Q: What does r2SCAN+rVV10 give for fluorinated m-HfO2 (001) surface, bridging F density 7.6 nm⁻², following replacement of 1.9 O nm⁻² at 2 F per O (1.05 nm² supercell) (remark: from a provisional projection; the starting surface has a lower form)?
A: The mean F-Hf ICOHP for added fluorine bonded to 2 Hf is -4.41 eV and the average covalent bond order ICOBI between F and Hf for newly added F bonded to 2 Hf is 0.45.